Simulation summary

According to r2SCAN+rVV10 on rev-vdW-DF2 geometries, an ordered monolayer of the thiol C10H5F17S (R-SH → RS* + ½ H2, R = 1H,1H,2H,2H-perfluorodecyl) on (100) face of bare copper (molecular coverage 2.63 nm⁻², 1 per periodic cell) (remark: this kind of calculation missed its lab check; without the metal adatoms that real thiolates bind; such changes were mostly too negative) has a WF shift vs. uncoated substrate of -0.98 eV. At the rev-vdW-DF2 level, an ordered monolayer of the carboxylic acid C12H24O3 (R-COOH → RCOO* + H*, R = 11-hydroxyundecyl, H* on a surface anion) on clean monoclinic HfO$_2$($\bar{1}$11) (molecular coverage 2.29 nm⁻², 1 per periodic cell) (remark: this kind of calculation missed its lab check; such changes were mostly too negative) shows a ΔWF upon coating (vacuum-level offset, band bending not included) of -2.05 eV.